an Al atom dissolved interstitially in amorphous MgAl2O4 (charge state q = 0, arithmetic mean over cells) was studied in DD-PBE0 on r²SCAN geometries (remark: not checked against measurements; a learned potential made the glass; a lower path may be missing), where its barrier to migrate 10 Å from its lowest site equals 1.97 eV. TS2 for aqueous cleavage of the Si-Si bond of SiF3-Si(OH)3 (silicon cluster model) by OH⁻ (3 further explicit waters, etchant at 1 mol/L, associative path; at this point: Si-Si breaks and H transfer) was studied in B3LYP-D4/C-PCM, where its Si-Si distance (bond to the leaving group) equals 3.271 Å and its magnitude of the imaginary frequency equals 154 cm-1. Within HSE, a vacancy–Si defect pair (V_Ga–Si_Ga) in GaP (charge +1, spin 3/2, about Cs symmetry, nucleus: Ga with 4 P at 2.34 to 2.39 Å, 5.98 Å from the atom with the most spin, mean of 2 alike) (remark: the ground state is unsure) is found to have a net spin on the atom (in its Voronoi cell) of 0.009 electrons, a net s spin on the atom (in its PAW sphere) of -0.004 electrons and a net d spin on the atom (in its PAW sphere) of 0.010 electrons. A Ga atom (bonded to 4 O; 3.72 Å from the defect) at interstitial H (charge +1; as a hydroxyl; nearest metals Zn at 2.4 Å, In at 2.5 Å, Zn at 2.5 Å, Ga at 2.6 Å and Zn at 2.7 Å) in amorphous In-Ga-Zn oxide (In:Ga:Zn = 3:2:1) was studied in LAK on r²SCAN geometries (remark: such values missed their lab check; a learned potential made the glass), where its quadrupole coupling C_Q of ⁷¹Ga equals -18.9 MHz. Within ωB97M-V/SMD//B3LYP-D4, Si–Ge bond oxidation by aqueous H2O2/HF in the SiH2(OH)-GeH3 cluster model of SiGe (3 additional explicit water molecules, 1 M preassociated etchant, stepwise oxidation) (remark: this method missed its lab check; the change with temperature is unreliable; ωB97M-V's barriers for Ge and SiGe are far above those from measured etch rates) is found to have a Gibbs energy barrier at 80 °C (largest rise from the reactants or any minimum reached first) of 98.9 kJ/mol and a log10 of the Eyring rate per bond in s⁻¹ (80 °C, 1 mol/L of preassociated etchant) of -1.8. a ferroelectric o-phase (Pca21) Hf0.5Zr0.5O2 (001) layer between two grounded W (110) contacts (8 cation planes thick, ordered alloy, bcc W strained to fit the film, abrupt single-domain model, polarization counted from cubic fluorite, with Ru in place of the metal of the electrode's first plane at its top interface, at the top electrode) was studied in RPBE on r²SCAN+rVV10 geometries (remark: the same calculation in r2SCAN+rVV10 missed its lab check; an electrode reconstructed; includes any change in the interface's bonding), where its change in the electron barrier on polarization switching (pointing away from the electrode minus toward it) equals -0.51 eV. Within HSE06 ΔSCF on r²SCAN geometries, an O atom (of a hydroxyl; neighbours Ga at 1.89 Å (which has 5 O), Ga at 2.05 Å (5 O); H at 1.001 Å; 1.0 Å from the defect) at interstitial H (charge +1; as a hydroxyl; nearest metals Ga at 2.4 Å, Ga at 2.4 Å, Zn at 2.6 Å, Zn at 2.7 Å and In at 2.8 Å) in amorphous 1:2:1 indium-gallium-zinc oxide (remark: a learned potential made the glass; without the cell's charged background, about 0.2 eV higher per unit of positive charge) is found to have a core-level O 1s binding-energy shift (relative to its element's mean in the defect-free film) of 1.25 eV. Within r²SCAN, an O atom (bonded to 3 Ga; 3.04 Å from the defect) at an O vacancy holding one H (charge -1; as H on metal; the missing O was bonded to 1 In and 2 Ga; nearest metals Ga at 1.7 Å, Ga at 1.9 Å, In at 2.2 Å, In at 3.2 Å and Ga at 3.5 Å) in amorphous oxide of In and Ga in the atomic ratio 1:2 (remark: not checked against measurements; a learned potential made the glass; the structure isn't a minimum in HSE06; metals trap two of the electrons, and in HSE06 such forms are almost never as stable as charge +1; without the cell's charged background, about 0.2 eV higher per unit of positive charge; with the core hole its sign may differ) is found to have an initial-state O 1s binding-energy shift (relative to its element's mean in the defect-free film) of 0.76 eV and an initial-state O 1s binding-energy shift (relative to the same atom without the defect) of 0.12 eV. Within harmonic transition-state theory on optB88-vdW//rev-vdW-DF2, the reaction Co(acac)2* → Co(acac)* + acac* on Co/Si-terminated CoSi(100) precovered with 3.8 I per nm² (1.56 nm² cell, acac: acetylacetonate) (remark: the same calculation in rev-vdW-DF2 missed its lab check on clean surfaces' barriers; the surface itself rearranges; the search may have missed a lower arrangement of the layer; a lower path may have been missed; only an estimate, as no saddle converged; may be too fast, as any rise to the separated fragments isn't counted) is found to have a log10 of the reaction probability per collision from the gas (300 °C, if the layer doesn't block it) of 0.0. Within r²SCAN+rVV10, a C atom (in CH3Cl2Si; bonded to 3 H and Si) of reacted SiMeCl3 (split into CH3Cl2Si (on Ti) and Cl (on Ti)) on bare TiN(100) (coverage 0.86 per nm²) (remark: other products may be lower) is found to have a bond length C-H of 1.09 Å, a bond length C-Si of 1.87 Å and a height above the adsorbate-free surface's top heavy atom of 4.2 Å. A free-standing 0.79 nm thick (100) film of PtAl2 (Fm-3m) (5 atomic layers, both faces Al-terminated, 300 K, current along [011], by projection on atomic spheres) was studied in r²SCAN, where its share of the ballistic conductance (layer 1 from the top, Al) equals 15.7 %, its share of the ballistic conductance (layer 2 from the top, Pt) equals 28.8 % and its share of the ballistic conductance (layer 3 from the top, Al) equals 11.0 %. an As vacancy near the interface of HfO2 on In-terminated InAs(001) (8.1 Å into the InAs from interface 1, the upper cation-terminated (001) face of InAs against HfO2, at a site bonded to 4 In) was studied in HISS (remark: one site in one model; the same calculation in HSE06 missed its lab check), where its transition level above valence band of InAs (+3/+1) equals 0.26 eV.